Calculated properties

Within QSGW, La5AgSe8 (I-4) is found to have a minimum vertical gap Eg,dir in qsGW of 2.89 eV.
Within r2SCAN, Co28Al14Si28S (P3) (no spin) is found to have a formation energy from the elements of -0.4 eV per atom.